Calculated properties

Q: What does HSE06 give for ZnGa2O4 spinel (+1.6% axial strain along [001] at fixed cross-section)?
A: The computed band gap is 4.20 eV.

Task: estimate the r²SCAN+rVV10 result for TiVMn2S8 (space group P-1, triclinic) (ordered P-1 structure with 33% unlike-atom pairs).
Answer: computed band gap 0.00 eV